With r2SCAN+rVV10 shifted to the HSE06 gap, we obtain for PaRb3Te4 (Cmmm) a refractive index extrapolated to infinite wavelength of 2.35, a high-frequency dielectric constant of 5.50, a refractive index at 589 nm of 2.85, a Δn (long-wavelength limit) of 0.259, a birefringence (λ = 589 nm) of 0.697 and an E_onset (direct absorption, α = 1/μm) of 1.93 eV.